Calculations on hexagonal MoAs (space group P-6m2, no. 187) (-2% uniaxial strain along [0001]) with hybrid DFT (HSE06) yield a density of states within about 0.2 eV of the Fermi level of 0.354 states/eV per atom and a mean Fermi velocity of 6.588 10⁵ m/s.
With MN12-L, we obtain for TaW5 (space group Cmmm) a density of states within about 0.2 eV of the Fermi level of 0.320 states/eV per atom.